Computed values

1. Hf2Zn(1 0 0) slab (space group I4/mmm, No. 139), 9.6 Å thick: r2SCAN work function 3.59 eV